Calculated properties

compound & space group & case & method & remark & result \\
\hline
orthorhombic Cs2AgTaS4 & No. 70 & electrons & HSE06 with spin–orbit coupling & - & highest power factor over relaxation time (300 K) 7.9 ×10¹⁰ W/(m K² s); highest power factor over relaxation time (600 K) 12 ×10¹⁰ W/(m K² s); highest power factor over relaxation time (900 K) 13 ×10¹⁰ W/(m K² s) \\
tetragonal rubidium tetrachlorocadmate & No. 139 & holes & r²SCAN with spin–orbit coupling & - & highest power factor over relaxation time (300 K) 25 ×10¹⁰ W/(m K² s); highest power factor over relaxation time (600 K) 37 ×10¹⁰ W/(m K² s); highest power factor over relaxation time (900 K) 39 ×10¹⁰ W/(m K² s) \\
cubic BiIrSe & No. 198 & holes & r²SCAN with spin–orbit coupling & The undoped crystal's own electrons and holes change the coefficient by 10 μV/K or more up to 10¹⁸ per cm³ at 600 K and up to 10¹⁹ at 900 K, and the second set's often at heavier doping and lower temperature too. Those values hang on the gap, and on giving electrons and holes the same relaxation time. r2SCAN usually makes a gap too narrow. HSE06 gives these bands a gap of 1.00 eV & highest power factor over relaxation time (300 K) 15 ×10¹⁰ W/(m K² s); highest power factor over relaxation time (600 K) 34 ×10¹⁰ W/(m K² s); highest power factor over relaxation time (900 K) 46 ×10¹⁰ W/(m K² s) \\
triclinic ZnIn2SeS3 & No. 1 & electrons & HSE06 with spin–orbit coupling & - & highest power factor over relaxation time (300 K) 1.8 ×10¹⁰ W/(m K² s); highest power factor over relaxation time (600 K) 4.9 ×10¹⁰ W/(m K² s); highest power factor over relaxation time (900 K) 8.8 ×10¹⁰ W/(m K² s) \\
orthorhombic Ca5Ga2Sb6 & No. 55 & electrons & HSE06 with spin–orbit coupling & - & highest power factor over relaxation time (300 K) 10 ×10¹⁰ W/(m K² s); highest power factor over relaxation time (600 K) 18 ×10¹⁰ W/(m K² s); highest power factor over relaxation time (900 K) 21 ×10¹⁰ W/(m K² s) \\
Cd4SeS3 & Pmn21 & electrons & HSE06 with spin–orbit coupling & - & highest power factor over relaxation time (300 K) 1.6 ×10¹⁰ W/(m K² s); highest power factor over relaxation time (600 K) 4.4 ×10¹⁰ W/(m K² s); highest power factor over relaxation time (900 K) 7.9 ×10¹⁰ W/(m K² s) \\
Nowotny–Juza lithium zinc arsenide & - & holes & r²SCAN with spin–orbit coupling & - & highest power factor over relaxation time (with a coefficient of at least 100 microvolt per K, 300 K) 7.3 ×10¹⁰ W/(m K² s); highest power factor over relaxation time (with a coefficient of at least 100 microvolt per K, 600 K) 30 ×10¹⁰ W/(m K² s) \\
orthorhombic lead selenide & No. 63 & holes & r²SCAN with spin–orbit coupling & The undoped crystal's own electrons and holes change the coefficient by 10 μV/K or more up to 10¹⁹ per cm³ at 900 K, and the second set's often at heavier doping and lower temperature too. Those values hang on the gap, and on giving electrons and holes the same relaxation time. r2SCAN usually makes a gap too narrow. HSE06 gives these bands a gap of 0.88 eV & highest power factor over relaxation time (with a coefficient of at least 100 microvolt per K, 600 K) 49 ×10¹⁰ W/(m K² s) \\